[r2SCAN ΔSCF] In-Ga-O in the amorphous phase (In:Ga at. ratio 2:1), metal with a share of the trapped electrons at an O vacancy holding one H (charge -1; with two electrons trapped on metals) (remark: not checked against measurements; a learned potential made the glass; without the cell's charged background, about 0.2 eV higher per unit of positive charge; most sites may ionize in a larger cell; some sites aren't minima in HSE06; some sites include a lasting rearrangement of the glass; most sites are probably less stable than at charge +1): core-level Ga 2p binding-energy shift (relative to its element's mean in the defect-free film, mean over 16 sites where that is Ga) = -0.56 eV, core-level Ga 2p binding-energy shift (relative to its element's mean in the defect-free film, lowest of 16 sites where that is Ga) = -0.91 eV, core-level Ga 2p binding-energy shift (relative to its element's mean in the defect-free film, highest of 16 sites where that is Ga) = -0.30 eV, core-level Ga 2p binding-energy shift (relative to its element's mean in the defect-free film, mean over the 11 sites where it's bonded to 3 O) = -0.54 eV, core-level Ga 2p binding-energy shift (relative to its element's mean in the defect-free film, mean over the 4 sites where it's bonded to 4 O) = -0.59 eV, core-level In 3d binding-energy shift (relative to its element's mean in the defect-free film, mean over 26 sites where that is In) = -0.41 eV
[PBE0-D3(BJ)/SMD//B3LYP-D4] Zr(OH)3–OZr(OH)3 + H2O (aqueous Zr–O cleavage, ZrO2 cluster model), no extra explicit waters, [etchant] = 1 mol/L, by hydrolysis (remark: this method missed its lab check; the metal has fewer neighbors than in many solids, so may react far more easily than its film; the metal may hold too few waters; ωB97M-V's barriers on metals are below measured ones; forms with a further bridge, which can be much lower, were left out): Gibbs energy barrier at 25 °C (largest rise from the reactants or any minimum reached first) = 52.9 kJ/mol, log10 of the Eyring rate per bond in s⁻¹ (25 °C, in pure water) = 3.5
[binary-encounter-Bethe (BEB) theory on G0W0 levels//ωB97X-D3(BJ)] gaseous MoBr5, name: molybdenum pentabromide (remark: not checked against measurements): peak total electron-impact ionization cross section = 27.0 Å², electron energy at the peak of the ionization cross section = 61 eV
[ωB97M-V/SMD//B3LYP-D4] NH3-aided aqueous reaction of water with the SiGe model cluster GeH(OH)2-SiH3 that breaks the Ge–Si bond, 3 additional explicit water molecules, 1 M etchant, associative mechanism (remark: this method missed its lab check; ωB97M-V's barriers for Ge and SiGe are far above those from measured etch rates): gas-phase electronic part of the Gibbs energy barrier at 25 °C = 63.5 kJ/mol, continuum solvation part of the Gibbs energy barrier at 25 °C = -10.5 kJ/mol, zero-point part of the Gibbs energy barrier at 25 °C = 10.2 kJ/mol, thermal enthalpy part of the Gibbs energy barrier at 25 °C = -3.0 kJ/mol, entropic (-TΔS) part of the Gibbs energy barrier at 25 °C = 59.4 kJ/mol
[rev-vdW-DF2] reaction Al(C2H5)2(dmap)* → Al(C2H5)2* + dmap* on Al-terminated NiAl(100), dmap: 1-dimethylamino-2-propoxide (remark: this method missed its lab check): activation barrier from the adsorbed reactant = 0.39 eV, energy of the transition state relative to the gas-phase reactant = -1.92 eV
[rev-vdW-DF2] decomposition of surface-bound MoO2I2 to surface-bound MoOI2 and O on Mo(321) with 10.8 coadsorbed H atoms per nm², surface cell area 1.11 nm² (remark: this method missed its lab check on clean surfaces' barriers; the layer rearranges into a higher form than its reference, and a lower one may exist): energy of the transition state relative to the gas-phase reactant = -4.72 eV, energy of the transition state less that on the clean surface, both relative to the gas = 2.15 eV
[RPBE//rev-vdW-DF2] surface step Si2H6* + Br* → SiH3SiH2* + HBr* on the Si-terminated NbSi2(10-12) surface carrying 6.5 preadsorbed Br per nm², surface cell area 1.53 nm² (remark: the surface itself rearranges; the layer rearranges into a higher form than its reference, and a lower one may exist; an adsorbed state may be short-lived; the barrier may be too high, as the path starts above the reactants' lowest state): reverse activation barrier from the separately adsorbed products = 2.25 eV
[r2SCAN] amorphous In-Ga-Zn-O (In:Ga:Zn = 2:3:1), Zn atom (bonded to 4 O; 3.35 Å from the defect) at an O vacancy with one H 5.5 Å away (charge +1; as H on metal; the missing O was bonded to 1 In and 2 Ga; the metals nearest to the vacant site are Ga at 1.8 Å, Ga at 2.1 Å, In at 2.3 Å, Ga at 2.8 Å and Ga at 3.3 Å) (remark: not checked against measurements; a learned potential made the glass; without the cell's charged background, about 0.2 eV higher per unit of positive charge; with the core hole its sign may differ): initial-state Zn 1s binding-energy shift (relative to its element's mean in the defect-free film) = -0.09 eV, initial-state Zn 1s binding-energy shift (relative to the same atom without the defect) = -0.08 eV
[r2SCAN ΔSCF on r2SCAN+rVV10 geometries] hydroxylated rutile SnO2(110) with surface densities of 4.7 terminal and 4.7 bridging OH per nm², Ga atom (in C2H6Ga; bonded to 2 C, and to 2 O of the surface) of the adsorbed product of the step O-H* + GaMe3 → O-GaMe2* + CH4, coverage 0.78 × 10¹⁴ cm⁻² (remark: its lab check passed, but had no case like this; its calibration, in a metal, may not carry over; the product may have lower forms): core-level Ga 2p3/2 binding energy (from the vacuum level of the adsorbate-free surface, calibrated to one measured line) = 1122.27 eV
[HISS] monoclinic Ga2O3, Ir incorporated on the Ga sublattice (IrGa), Ga site with O coordination number 6 and average bond distance 2.00 Å, supercell moment 1 μB for charge +1, 0 μB for charge 0 (remark: such values missed their lab check): emission width at 0 K (electron capture at charge +1) = 0.55 eV
[r2SCAN+rVV10] SiMe4 adsorbed on bare monoclinic HfO2(001), molecular adsorption, coverage 0.95 nm⁻² (remark: not checked against measurements; the surface is metastable, as it has a lower form): adsorption energy (negative if bound) = -0.67 eV
[HSE06 on r2SCAN geometries] amorphous In-Ga-Zn-O (In:Ga:Zn = 1:1:2), O atom (neighbours Ga at 1.82 Å (which has 3 O), Zn at 1.87 Å (4 O), Zn at 1.95 Å (4 O); 3.23 Å from the defect) at an O vacancy with one H 3.4 Å away (charge 0; as H on metal; the missing O was bonded to 1 Ga and 3 Zn; the metals nearest to the vacant site are Zn at 1.8 Å, Ga at 1.8 Å, Zn at 2.9 Å, Zn at 3.4 Å and Zn at 3.4 Å) (remark: not checked against measurements; a learned potential made the glass; this form is never the stable one in HSE06): isotropic ¹⁷O hyperfine coupling = -45.3 MHz, principal ¹⁷O hyperfine value (smallest in size) = -27.7 MHz, principal ¹⁷O hyperfine value (middle in size) = -28.3 MHz, principal ¹⁷O hyperfine value (largest in size) = -79.8 MHz
[LAK on r2SCAN geometries] In-Zn-O in the amorphous phase (In:Zn at. ratio 2:1), Zn atom (bonded to 4 O at 1.95 to 2.16 Å), quenched structure 8, no defects (remark: such values missed their lab check; a learned potential made the glass): quadrupole coupling C_Q of ⁶⁷Zn = -23.5 MHz
[r2SCAN with a full core hole] amorphous In-Ga-Zn oxide (In:Ga:Zn = 2:1:3), O atom (neighbours Ga at 1.84 Å (which has 4 O), Zn at 2.03 Å (4 O), In at 2.17 Å (6 O), In at 2.20 Å (6 O)), defect-free, quenched sample 3, 1 eV broadening, energy scale calibrated to ZnO's measured peak (remark: not checked against measurements; a learned potential made the glass): peak cross-section of the O K-edge absorption (1st of 4 peaks) = 1.08 Mb, peak cross-section of the O K-edge absorption (2nd of 4 peaks) = 1.01 Mb, peak cross-section of the O K-edge absorption (3rd of 4 peaks) = 0.72 Mb, peak cross-section of the O K-edge absorption (4th of 4 peaks) = 0.39 Mb
[r2SCAN+rVV10] amorphous Si3N4 with 4.3 NH2 and 4.3 NH per nm², etch step (*N)2(*NH)SiF + HCl(g) → (*N)(*NH)SiClF + *NH (HCl breaking the Si-N back bond (to *N)), at the Si that starts bonded to F at 1.61, N at 1.70, N at 1.78 and N at 1.82 Å, whose 1.78 Å bond breaks, 1.16 nm² cell (remark: not checked against measurements; its edge-sharing tetrahedra may be unusually reactive; one patch of a glass that a learned potential made; one site of one small amorphous model; the surface is metastable, as it has a lower form): reaction energy (from the separated reactants to the product) = -0.89 eV
[HISS] H-decorated Si dangling-bond defect (two Si-Si back bonds, one Si-O back bond) close to the Si(001)-HfSiO4 interface, 0.7 Å inside the Si from interface 1, where its top (001) surface meets HfSiO4 (remark: one site in one model; a lower structure may be missing; the same calculation in HSE06 missed its lab check): binding energy (positive if bound) relative to a free H atom (charge 0 before and after) = 3.62 eV, binding energy (positive if bound) relative to a free H atom (Fermi level at the VBM of Si) = 3.12 eV, binding energy (positive if bound) relative to a free H atom (Fermi level at mid-gap of Si) = 3.62 eV, binding energy (positive if bound) relative to a free H atom (Fermi level at the CBM of Si) = 3.61 eV